First-principles data

Compound; Symmetry; Case; Method; Density of states within about 0.2 eV of the Fermi level [states/eV per atom]
TiAg2Al5; I4/mmm; on the lattice of TiCo2Al5; HSE12; 0.255